Simulation summary

We ran PBE+D3 on ordered Mg$_{0.8}$Cd$_{0.2}$O (Immm) and found that its theoretical lowest direct band-gap energy E$_{dir}$ is 2.816 eV.
When the Al$_{2}$GaPAs$_{2}$(100) surface (Imm2) (9.9 Å thin film) is calculated with DFT (PBE), the theoretical lowest direct band-gap energy E$_{dir}$ is 1.269 eV.